compound & space group & system & method & remark & result \\
\hline
stannite Ag2CdGeSe4 & I-42m & - & MACE-MPA-0 (machine-learned potential) & - & G_H 12.14 GPa; Young's modulus (Voigt–Reuss–Hill average) 33.26 GPa; single-crystal elastic constant C11 51.71 GPa; single-crystal elastic constant C12 37.82 GPa; single-crystal elastic constant C13 37.25 GPa; single-crystal elastic constant C33 54.44 GPa \\
monoclinic In2Te5 (diindium pentatelluride) & C2/m & under uniaxial strain of +2.25% in the [010] direction, other dimensions fixed & r²SCAN+D3(BJ) & without LO-TO splitting & highest phonon wavenumber at q = 0 (without LO–TO splitting) 200 cm⁻¹ \\
rhombohedral InHCl2 & R-3m & - & DD-r²SCANH+SOC & - & theoretical lowest direct bandgap 5.645 eV \\
rhombohedral ordered SnS0.25Se0.25Te0.5 & R-3m & under an applied pressure of 1.5 GPa & HSE06 & - & theoretical energy band gap 0.0 eV \\
CsKNa2Te2 & P4mm & - & MS0 & - & directionally averaged hole effective mass (harmonic mean) 1.081 m0 \\
TaWNi & Ima2 & - & optB86b-vdW & - & mean atomic volume 15 Å³/atom \\
rhombohedral TeSe2 & R-3m & under biaxial strain of +2% in the (0001) plane & vdW-DF-C09 & - & mean atomic volume 28 Å³/atom \\
monoclinic ordered In0.5Al0.25Ga0.25As0.5Sb0.5 & Pm & under biaxial strain of +1.5% in the (001) plane & r2SCAN & without LO-TO splitting & highest phonon wavenumber at q = 0 (without LO–TO splitting) 324 cm⁻¹ \\
cubic K2HfTeO6 & Fm-3m & - & PBEsol & - & enthalpy of formation -2.1 eV/atom \\
monoclinic CaBiS2Br & C2/m & - & optB88-vdW & - & electron effective mass m* 0.37 m0 \\
rhombohedral ordered SnSe0.75Te0.25 & R-3m & under biaxial strain of +0.75% in the (0001) plane & PBEsol & - & energy relative to the unstrained structure 0.723 meV per atom; mean biaxial stress (tension positive) 0.562 GPa \\
triclinic Cu2CdGeSe2S2 & P1 & - & M06 & - & theoretical energy band gap 2.0 eV \\